{"formula": "gas-phase protolysis MoH(NH2)Cp2 + NH3 → Mo(NH2)2Cp2 + H2", "xc": "ωB97M-V//ωB97X-D3(BJ)", "remark": "this method missed its lab check on activation energies", "singlet TS enthalpy relative to isolated reactants (T = 298 K) [kJ mol⁻¹]": 185.7}
{"formula": "gas-phase abstraction reaction of O atoms with Ti(CH3)Cl3 to give Ti(CH2)Cl3 and OH", "xc": "ωB97M-V//ωB97X-D3(BJ)", "remark": "this method missed its lab check on activation energies; a lower saddle may exist", "enthalpic barrier at 298 K from infinitely separated reactants along the triplet reaction path [kJ mol⁻¹]": 24.5}
{"formula": "gas-phase protolysis RuCp2 + CH3C(O)OH → Ru(CH3C(O)O)Cp + CpH", "xc": "PBE0-D3(BJ)//ωB97X-D3(BJ)", "remark": "the same calculation in ωB97M-V missed its lab check on activation energies; the saddle lies below the separated products", "singlet TS enthalpy relative to isolated reactants (T = 298 K) [kJ mol⁻¹]": 196.0}
{"formula": "protonolysis reaction W(OH)3Cl3(g) + H2O(g) → W(OH)4Cl2(g) + HCl(g)", "xc": "r²SCAN-D4//ωB97X-D3(BJ)", "remark": "the same calculation in ωB97M-V missed its lab check on activation energies; a lower saddle may exist", "singlet TS enthalpy relative to isolated reactants (T = 298 K) [kJ mol⁻¹]": 38.6}
{"formula": "the gas-phase insertion SiH2I2 + SiF2 → SiHF2SiHI2", "xc": "CCSD(T)//ωB97X-D3(BJ)", "remark": "the same calculation in ωB97M-V missed its lab check on activation energies; its basis overbinds saddles with such heavy atoms, so the barrier is probably too low", "singlet TS enthalpy relative to isolated reactants (T = 298 K) [kJ mol⁻¹]": 104.8}
{"formula": "MoOCl3(g) + (CH3)2NNH2(g) → MoO(CH3N(CH3)NH)Cl2(g) + HCl(g)", "xc": "PW6B95-D3(BJ)//ωB97X-D3(BJ)", "remark": "the same calculation in ωB97M-V missed its lab check on activation energies", "doublet TS enthalpy relative to isolated reactants (T = 298 K) [kJ mol⁻¹]": -22.4}
{"formula": "gas-phase protolysis Cu(dmap)2 + CH3OH → Cu(CH3O)(dmap) + Hdmap", "case": "Hdmap: 1-dimethylamino-2-propanol, dmap: 1-dimethylamino-2-propoxide", "xc": "PW6B95-D3(BJ)//ωB97X-D3(BJ)", "remark": "the same calculation in ωB97M-V missed its lab check on activation energies; the saddle lies below the separated products", "doublet TS enthalpy relative to isolated reactants (T = 298 K) [kJ mol⁻¹]": -4.6}
{"formula": "gas-phase protolysis Nb(N(CH3)2)5 + CH3CH(CH3)OH → Nb(CH3CH(CH3)O)(N(CH3)2)4 + HN(CH3)2", "xc": "PBE0-D3(BJ)//ωB97X-D3(BJ)", "remark": "the same calculation in ωB97M-V missed its lab check on activation energies", "singlet TS enthalpy relative to isolated reactants (T = 298 K) [kJ mol⁻¹]": -14.0}
{"formula": "gas-phase ligand exchange NiH(tmeda)Cl + BH3 → NiH2(tmeda) + BH2Cl", "case": "tmeda: tetramethylethylenediamine", "xc": "PBE0-D3(BJ)//ωB97X-D3(BJ)", "remark": "not checked against measurements; the saddle lies below the separated products; a ground state's spin is unsure", "singlet TS enthalpy relative to isolated reactants (T = 298 K) [kJ mol⁻¹]": 8.9}
{"formula": "gas-phase abstraction Si(CH3)3(N(CH3)2) + NH2 → Si(CH3)3(N(CH2)(CH3)) + NH3", "xc": "ωB97M-V//ωB97X-D3(BJ)", "remark": "this method missed its lab check on activation energies", "doublet TS enthalpy relative to isolated reactants (T = 298 K) [kJ mol⁻¹]": 10.1}
{"formula": "the gas-phase addition Mo((CH3)3CN)2Cl2 + Si2H6 → Mo(SiH3NC(CH3)3)((CH3)3CN)(SiH3)Cl2", "xc": "r²SCAN-D4//ωB97X-D3(BJ)", "remark": "not checked against measurements", "singlet TS enthalpy relative to isolated reactants (T = 298 K) [kJ mol⁻¹]": 101.4}
{"formula": "protonolysis channel of the gas-phase RhCl(PF3)2 + (CH3)2NNH2 reaction leading to Rh(CH3N(CH3)NH)(PF3)2 + HCl", "xc": "PW6B95-D3(BJ)//ωB97X-D3(BJ)", "remark": "the same calculation in ωB97M-V missed its lab check on activation energies; the saddle lies below the separated products", "singlet TS enthalpy relative to isolated reactants (T = 298 K) [kJ mol⁻¹]": -47.7}